Computed values

1. yttrium(III) fluoride (YF3) in P-3c1, Y-site Ca, 1 in 6: DFT (LDA) net spin magnetization integrated over the cell 0.957 μ_B, largest on-site spin moment 0.095 μ_B
2. Pd13In3 in Amm2: r2SCAN+D3(BJ)-ATM average DOS within approximately ±0.4 eV of the Fermi level 0.745 states/eV per atom
3. alpha-divanadium pentoxide in Pmmn, vanadium-site Re, 1 in 8: DFT-r2SCAN a 3.606 Å, volume change per atom -1.202 %
4. Hf2TiC2 in C2/m: PET-OMat-S (machine-learned potential) cell volume per atom 14.1 Å3/atom
5. Ba-In compound BaIn in Cmcm, (001) surface, 11.0 Å film: mTASK vacuum work function 1.63 eV
6. Mg-Sc-Ni compound MgScNi in P31m, Ni-site Cu (9-fold site), 1 in 9: DFT-HSE06 energy of substitution 0.33 eV
7. NaGaGeS4 in I-4, Ge-site Si, 1 in 4: DFT (LDA) (remark: doubtful: it includes the strain energy of another functional's geometry) energy of substitution -1.06 eV
8. magnesium zinc molybdenum oxide Mg3ZnMo4O16 in C2: DFT-HSE06 Zn–neighbour distance averaged over the 6 closest atoms 2.127 Å, Mg–neighbour distance averaged over the 6 closest atoms 2.106 Å
9. MgHfPtZn in F-43m, (110) surface, 9.1 Å film: SCAN+rVV10 average DOS within approximately ±0.2 eV of the Fermi level 0.552 states/eV per atom
10. Nb-W compound Nb5W2 in I4/mmm: PET-OMat-S (machine-learned potential) VRH shear modulus G 28.75 GPa, polycrystalline Young's modulus (Hill) 82.30 GPa, elastic stiffness c11 289.3 GPa, elastic stiffness c12 165.1 GPa, elastic stiffness c13 153.5 GPa, elastic stiffness c33 274.9 GPa
11. Cd2ZnS2Te in Imm2, (100) surface, 6.2 Å film: vdW-DF-cx (remark: doubtful: it includes the strain energy of another functional's geometry) surface formation energy 0.50 J/m²
12. Au-Ag-In compound Au3Ag2In in Pmmn, (100) surface, 4.8 Å film: DFT-PBEsol (remark: doubtful) average DOS within approximately ±0.2 eV of the Fermi level 0.421 states/eV per atom
13. RhIn4 in P4/mmm, (001) surface, 17.9 Å film: r2SCAN+rVV10 vacuum work function 4.01 eV
14. Ba-Au-Ga compound Ba2Au5Ga in I4mm, (100) surface, 9.8 Å film: DFT-HSE06 (remark: doubtful: it includes the strain energy of another functional's geometry) surface formation energy 0.62 J/m²
15. Ru-Rh-Co compound Ru3Rh3Co2 in R-3m, (11-20) surface, 5.3 Å film: DFT-PBEsol vacuum work function 4.71 eV
16. Ba4SbTe2Cl in I4/mmm: MACE-MPA-0 (machine-learned potential) VRH shear modulus G 16.05 GPa, polycrystalline Young's modulus (Hill) 39.74 GPa, elastic stiffness c11 65.79 GPa, elastic stiffness c12 7.02 GPa, elastic stiffness c13 6.96 GPa, elastic stiffness c33 54.80 GPa